Simulation summary

Calculations on SrMnSbF in P4/nmm with r2SCAN+rVV10 yield a crystal elongation from the Wulff construction of 1, an ECS flatness of 1.3, a weighted surface energy of the Wulff shape of 0.69 J m-2, a formation energy ΔEf for a 5 nm crystallite of -1.939 eV/atom and a {001} Wulff area fraction of 0.0 %. Calculations on Pt3B2 in R-3c with r²SCAN yield a crystal elongation from the Wulff construction of 1, an ECS flatness of 1.11, a weighted surface energy of the Wulff shape of 1.454 J m-2, a formation energy ΔEf for a 5 nm crystallite of -0.105 eV/atom and an ECS sphericity of 0.94. Calculations on ZrTiSi2 in Pmn21 with r²SCAN yield a crystal elongation from the Wulff construction of 1.15, an ECS flatness of 1.03, a Wulff area fraction of the main facet family of 35.8 %, a weighted surface energy of the Wulff shape of 1.78 J m-2, a formation energy ΔEf for a 5 nm crystallite of -0.633 eV/atom and an ECS sphericity of 0.92. Calculations on Ge4SbTe5 in Immm with r2SCAN+rVV10 (remark: with most of the surface rearranged) yield a crystal elongation from the Wulff construction of 1.02, an ECS flatness of 1.009, a Wulff area fraction of the main facet family of 26 %, a weighted surface energy of the Wulff shape of 0.30 J m-2, a formation energy ΔEf for a 5 nm crystallite of 0.078 eV/atom and an ECS sphericity of 0.95. With r²SCAN, we obtain for ScMnRh2 in P4/mmm a crystal elongation from the Wulff construction of 1, an ECS flatness of 1.04, a weighted surface energy of the Wulff shape of 2.034 J m-2, a formation energy ΔEf for a 5 nm crystallite of -0.556 eV/atom and an ECS sphericity of 0.96. Calculations on MgHf2N3 in Pnma with r²SCAN yield a crystal elongation from the Wulff construction of 1, an ECS flatness of 1.02, a weighted surface energy of the Wulff shape of 1.55 J m-2, a formation energy ΔEf for a 5 nm crystallite of -1.614 eV/atom and an ECS sphericity of 0.82. Calculations on MnRhBi3 in Cmmm with r²SCAN yield a crystal elongation from the Wulff construction of 1.25, an ECS flatness of 4.75, a Wulff area fraction of the main facet family of 71 %, a weighted surface energy of the Wulff shape of 0.26 J m-2, a formation energy ΔEf for a 5 nm crystallite of -0.079 eV/atom and an ECS sphericity of 0.61. With r²SCAN, we obtain for Hf2ZrSi2 in P4/mbm a crystal elongation from the Wulff construction of 1, an ECS flatness of 1.03, a Wulff area fraction of the main facet family of 45.3 %, a weighted surface energy of the Wulff shape of 2.10 J m-2, a formation energy ΔEf for a 5 nm crystallite of -0.555 eV/atom and an ECS sphericity of 0.96. With r²SCAN, we obtain for TaNb2C2 in R-3m a crystal elongation from the Wulff construction of 1, an ECS flatness of 1.031, a Wulff area fraction of the main facet family of 85 %, a weighted surface energy of the Wulff shape of 2.17 J m-2, a formation energy ΔEf for a 5 nm crystallite of -0.404 eV/atom and an ECS sphericity of 0.84. Calculations on SbTe in P-3m1 with r2SCAN+D4 yield a crystal elongation from the Wulff construction of 1, an ECS flatness of 2.58, a Wulff area fraction of the main facet family of 55 %, a weighted surface energy of the Wulff shape of 0.24 J m-2 and a formation energy ΔEf for a 5 nm crystallite of -0.026 eV/atom. Calculations on Li4GeO4 in Cmcm with r²SCAN yield a crystal elongation from the Wulff construction of 1.53, an ECS flatness of 1.06, a Wulff area fraction of the main facet family of 58 %, a weighted surface energy of the Wulff shape of 0.74 J m-2, a formation energy ΔEf for a 5 nm crystallite of -2.086 eV/atom and an ECS sphericity of 0.85. Calculations on TiFeSb in F-43m with r²SCAN yield a crystal elongation from the Wulff construction of 1, an ECS flatness of 1, a Wulff area fraction of the main facet family of 48.5 %, a weighted surface energy of the Wulff shape of 1.57 J m-2, a formation energy ΔEf for a 5 nm crystallite of -0.137 eV/atom and an ECS sphericity of 0.97. With r²SCAN, we obtain for Co8Al in I4/mmm a crystal elongation from the Wulff construction of 1.03, an ECS flatness of 1, a Wulff area fraction of the main facet family of 43 %, a weighted surface energy of the Wulff shape of 2.332 J m-2, a formation energy ΔEf for a 5 nm crystallite of 0.134 eV/atom and an ECS sphericity of 0.95. Calculations on alpha-quartz SiO2 in P3221 with r²SCAN (remark: with most of the surface rearranged) yield a crystal elongation from the Wulff construction of 1, an ECS flatness of 1.113, a Wulff area fraction of the main facet family of 100 %, a weighted surface energy of the Wulff shape of 1.26 J m-2, a formation energy ΔEf for a 5 nm crystallite of -2.873 eV/atom and an ECS sphericity of 0.81. Measurements on SiO2 (P3221) find a mean surface energy of 0.78 J/m² (quartz, powder). With r²SCAN, we obtain for Nb6Fe7 mu phase a crystal elongation from the Wulff construction of 1, an ECS flatness of 1, a Wulff area fraction of the main facet family of 29 %, a weighted surface energy of the Wulff shape of 2.67 J m-2, a formation energy ΔEf for a 5 nm crystallite of 0.263 eV/atom and an ECS sphericity of 0.98. With r2SCAN+rVV10, we obtain for Ba3Zn5 in P63/mmc a crystal elongation from the Wulff construction of 1, an ECS flatness of 1.15, a Wulff area fraction of the main facet family of 34 %, a weighted surface energy of the Wulff shape of 0.69 J m-2, a formation energy ΔEf for a 5 nm crystallite of -0.063 eV/atom and an ECS sphericity of 0.95. Calculations on NaBa4Sb3O12 in Im-3m with r²SCAN (remark: with most of the surface rearranged) yield a crystal elongation from the Wulff construction of 1, an ECS flatness of 1, a Wulff area fraction of the main facet family of 49 %, a weighted surface energy of the Wulff shape of 1.19 J m-2, a formation energy ΔEf for a 5 nm crystallite of -2.240 eV/atom and an ECS sphericity of 0.98. Calculations on Ca2Cu2Zn15 in R-3m with r2SCAN+rVV10 yield a crystal elongation from the Wulff construction of 1.02, an ECS flatness of 1, a Wulff area fraction of the main facet family of 23 %, a weighted surface energy of the Wulff shape of 1.259 J m-2, a formation energy ΔEf for a 5 nm crystallite of -0.041 eV/atom and an ECS sphericity of 0.97. Calculations on Hf3FeCo8 in R3m with r²SCAN yield a crystal elongation from the Wulff construction of 1, an ECS flatness of 1.01, a Wulff area fraction of the main facet family of 26 %, a weighted surface energy of the Wulff shape of 2.53 J m-2, a formation energy ΔEf for a 5 nm crystallite of 0.035 eV/atom and an ECS sphericity of 0.98. Calculations on RuAsTe in P21/c with r2SCAN+rVV10 yield a crystal elongation from the Wulff construction of 1.01, an ECS flatness of 1.18, a Wulff area fraction of the main facet family of 28 %, a weighted surface energy of the Wulff shape of 1.36 J m-2, a formation energy ΔEf for a 5 nm crystallite of -0.272 eV/atom and an ECS sphericity of 0.918. With r²SCAN, we obtain for YZr2Ru3 in P4/mmm a crystal elongation from the Wulff construction of 1, an ECS flatness of 1.07, a Wulff area fraction of the main facet family of 21 %, a weighted surface energy of the Wulff shape of 2.186 J m-2, a formation energy ΔEf for a 5 nm crystallite of -0.312 eV/atom and an ECS sphericity of 0.97. Calculations on Zr5BN4 in I4/m with r²SCAN yield a crystal elongation from the Wulff construction of 1.02, an ECS flatness of 1, a weighted surface energy of the Wulff shape of 1.62 J m-2, a formation energy ΔEf for a 5 nm crystallite of -1.534 eV/atom and an ECS sphericity of 0.82. Calculations on Na2HgSe2 in I4/mmm with r2SCAN+rVV10 yield a crystal elongation from the Wulff construction of 1, an ECS flatness of 1.21, a Wulff area fraction of the main facet family of 61 %, a weighted surface energy of the Wulff shape of 0.23 J m-2 and a formation energy ΔEf for a 5 nm crystallite of -0.786 eV/atom. With r²SCAN, we obtain for La2O2(O2) in C2/m a crystal elongation from the Wulff construction of 1.13, an ECS flatness of 1.01, a Wulff area fraction of the main facet family of 57 %, a weighted surface energy of the Wulff shape of 0.773 J m-2, a formation energy ΔEf for a 5 nm crystallite of -3.036 eV/atom and an ECS sphericity of 0.85.